Simulation summary

Q: What does HSE06 give for EuPt4Ag (F-43m) (remark: not the ground state; doubtful)?
A: The density of states within about 0.2 eV of the Fermi level is 0.492 states/eV per atom.

Q: What does PBEsol give for MoCoSi (Pnma)?
A: The volume is 12 Å³/atom.

Task: estimate the HSE06 result for Cu3AsSe4 (Pmn21) (same cell size and shape as Cu3AsS4).
Answer: calculated band gap 0.0 eV
In experiments on unstrained Cu3AsSe4 (I-42m), the band gap is 0.88 eV (298 K).

Q: What does PBEsol give for Ba6MoWO12 (R-3) (-1% biaxial strain in the (10-10) plane)?
A: The energy relative to the unstrained cell is 1.521 meV/atom and the mean in-plane stress, positive in tension is -1.193 GPa.